Computed values

Q: What does DFT-PBEsol give for Ti migration by the interstitial mechanism in diamond-cubic Ge [Fd-3m] (path: the lowest for long-range travel, charge +1) (remark: the same calculation in r2SCAN missed its lab check)?
A: The lowest principal value of the saddle's elastic dipole less the ground state's orientation average (positive if it expands the crystal) is 5.6 eV, the middle principal value of the saddle's elastic dipole less the ground state's orientation average (positive if it expands the crystal) is 5.6 eV and the highest principal value of the saddle's elastic dipole less the ground state's orientation average (positive if it expands the crystal) is 7.7 eV.

Task: estimate the RPBE result for Mg migration by the vacancy mechanism in fluorite-type CoSi2 [Fm-3m] (path: the lowest for long-range travel, on Co's site, paired with a vacancy of Co) (remark: not checked against measurements).
Answer: lowest principal value of the saddle's elastic dipole less the ground state's orientation average (positive if it expands the crystal) 0.4 eV, middle principal value of the saddle's elastic dipole less the ground state's orientation average (positive if it expands the crystal) 6.7 eV and highest principal value of the saddle's elastic dipole less the ground state's orientation average (positive if it expands the crystal) 8.4 eV

Task: estimate the DFT-r2SCAN result for W migration by the interstitial mechanism in diamond cubic Si [Fd-3m] (path: the lowest for long-range travel, charge 0) (remark: a change of spin could lower the barrier; this method missed its lab check).
Answer: lowest principal value of the saddle's elastic dipole less the ground state's orientation average (positive if it expands the crystal) 5.9 eV, middle principal value of the saddle's elastic dipole less the ground state's orientation average (positive if it expands the crystal) 10.6 eV and highest principal value of the saddle's elastic dipole less the ground state's orientation average (positive if it expands the crystal) 12.9 eV

Q: What does DFT-HSE06 give for interstitial argon diffusion in wurtzite GaN [P6₃mc] (path: the lowest for long-range travel within one plane, charge 0) (remark: not checked against measurements)?
A: The lowest principal value of the saddle's elastic dipole less the ground state's orientation average (positive if it expands the crystal) is -12.9 eV, the middle principal value of the saddle's elastic dipole less the ground state's orientation average (positive if it expands the crystal) is 7.9 eV and the highest principal value of the saddle's elastic dipole less the ground state's orientation average (positive if it expands the crystal) is 9.5 eV.

Q: What does RPBE give for V_Rh-mediated Ge_Rh diffusion in Rh [Fm-3m] (path: the lowest for long-range travel) (remark: the same calculation in PBEsol missed its lab check)?
A: The lowest principal value of the saddle's elastic dipole less the ground state's orientation average (positive if it expands the crystal) is 0.3 eV, the middle principal value of the saddle's elastic dipole less the ground state's orientation average (positive if it expands the crystal) is 1.5 eV and the highest principal value of the saddle's elastic dipole less the ground state's orientation average (positive if it expands the crystal) is 10.2 eV.

Q: What does DFT-HSE06 give for interstitial nitrogen diffusion in InGaZnO₄ [P2/m] (with its cations ordered, path: the lowest for long-range travel along one line, charge +3) (remark: a rival form or path lies close; not checked against measurements)?
A: The lowest principal value of the saddle's elastic dipole less the ground state's orientation average (positive if it expands the crystal) is -7.8 eV, the middle principal value of the saddle's elastic dipole less the ground state's orientation average (positive if it expands the crystal) is -7.0 eV and the highest principal value of the saddle's elastic dipole less the ground state's orientation average (positive if it expands the crystal) is 1.2 eV.

Q: What does RPBE give for V_Ir-mediated Mo_Ir diffusion in fcc Ir [Fm-3m] (path: the lowest for long-range travel) (remark: a rival form or path lies close; the same calculation in PBEsol missed its lab check)?
A: The lowest principal value of the saddle's elastic dipole less the ground state's orientation average (positive if it expands the crystal) is 2.0 eV, the middle principal value of the saddle's elastic dipole less the ground state's orientation average (positive if it expands the crystal) is 2.0 eV and the highest principal value of the saddle's elastic dipole less the ground state's orientation average (positive if it expands the crystal) is 15.9 eV.

Task: estimate the DFT-HSE06 result for V_Al-mediated In_Al diffusion in wurtzite AlN (path: the lowest for long-range travel within one plane, charge -3) (remark: a rival form or path lies close; not checked against measurements).
Answer: lowest principal value of the saddle's elastic dipole less the ground state's orientation average (positive if it expands the crystal) -14.6 eV, middle principal value of the saddle's elastic dipole less the ground state's orientation average (positive if it expands the crystal) 0.6 eV and highest principal value of the saddle's elastic dipole less the ground state's orientation average (positive if it expands the crystal) 6.0 eV